First-principles data

With optB88-vdW//r²SCAN+rVV10, we obtain for HfI4 adsorbed on a full inhibitor layer of ethanol (bound by EtOH → C2H5O* + ½ H2; 6.7 per nm²), less one molecule per cell, on bare W(110) (1.48 nm² cell) (remark: not checked against measurements; the reference layer relaxed to a lower form) a molecular ΔE_ads (negative for binding) of -0.64 eV.